Calculated properties

Task: estimate the derived from r²SCAN, and from the RPA on the lowest face (on RPBE's orbitals, with r²SCAN's relaxation) result for δ-NiIn (Pm-3m).
Answer: shear modulus times atomic spacing, normalized by the random-phase approximation (RPA) surface energy 9.56

Q: What does derived from r²SCAN, and from the RPA on the lowest face (on RPBE's orbitals, with r²SCAN's relaxation) give for MgB (#166)?
A: The shear modulus times atomic spacing, normalized by the random-phase approximation (RPA) surface energy is 15.3.

Task: estimate the derived from r²SCAN, and from the RPA on the lowest face (on RPBE's orbitals, with r²SCAN's relaxation) result for LaCu2Ga3 (P6/mmm).
Answer: shear modulus times atomic spacing, normalized by the random-phase approximation (RPA) surface energy 11.2

Q: What does derived from r²SCAN, and from the RPA on the lowest face (on RPBE's orbitals, with r²SCAN's relaxation) give for TaNi₅ (#65)?
A: The shear modulus times atomic spacing, normalized by the random-phase approximation (RPA) surface energy is 9.0.

Task: estimate the derived from r²SCAN, and from the RPA on the lowest face (on RPBE's orbitals, with r²SCAN's relaxation) result for LiThCu₄ (#216).
Answer: shear modulus times atomic spacing, normalized by the random-phase approximation (RPA) surface energy 6.8

Task: estimate the derived from r²SCAN+rVV10, and from the RPA on the lowest face (on RPBE's orbitals, with r²SCAN+rVV10's relaxation) result for BaTl₂Sb (#99).
Answer: shear modulus times atomic spacing, normalized by the random-phase approximation (RPA) surface energy 12.4

Task: estimate the derived from r²SCAN, and from the RPA on the lowest face (on RPBE's orbitals, with r²SCAN's relaxation) result for CsCl-type RuSi (Pm-3m).
Answer: shear modulus times atomic spacing, normalized by the random-phase approximation (RPA) surface energy 13.8

Q: What does derived from r²SCAN, and from the RPA on the lowest face (on RPBE's orbitals, with r²SCAN's relaxation) give for Th₂Cu₂Tl (#65)?
A: The shear modulus times atomic spacing, normalized by the random-phase approximation (RPA) surface energy is 6.9.

Q: What does derived from r²SCAN, and from the RPA on the lowest face (on RPBE's orbitals, with r²SCAN's relaxation) give for yttrium hexaboride (#221)?
A: The shear modulus times atomic spacing, normalized by the random-phase approximation (RPA) surface energy is 11.8.

Q: What does derived from r²SCAN, and from the RPA on the lowest face (on RPBE's orbitals, with r²SCAN's relaxation) give for La₂PdAl₄Ge₂ (#139)?
A: The shear modulus times atomic spacing, normalized by the random-phase approximation (RPA) surface energy is 14.0.

Q: What does derived from r²SCAN, and from the RPA on the lowest face (on RPBE's orbitals, with r²SCAN's relaxation) give for alpha-molybdenum disilicide (#139)?
A: The shear modulus times atomic spacing, normalized by the random-phase approximation (RPA) surface energy is 18.1.

Q: What does derived from r²SCAN, and from the RPA on the lowest face (on RPBE's orbitals, with r²SCAN's relaxation) give for Ta₄Ni₃ (#191)?
A: The shear modulus times atomic spacing, normalized by the random-phase approximation (RPA) surface energy is 12.1.

Q: What does derived from r²SCAN, and from the RPA on the lowest face (on RPBE's orbitals, with r²SCAN's relaxation) give for LiSr2Zn (Amm2)?
A: The shear modulus times atomic spacing, normalized by the random-phase approximation (RPA) surface energy is 6.05.

Q: What does derived from r²SCAN, and from the RPA on the lowest face (on RPBE's orbitals, with r²SCAN's relaxation) give for CaIn (#221)?
A: The shear modulus times atomic spacing, normalized by the random-phase approximation (RPA) surface energy is 8.44.

Task: estimate the derived from r²SCAN, and from the RPA on the lowest face (on RPBE's orbitals, with r²SCAN's relaxation) result for B2 PdIn.
Answer: shear modulus times atomic spacing, normalized by the random-phase approximation (RPA) surface energy 7.67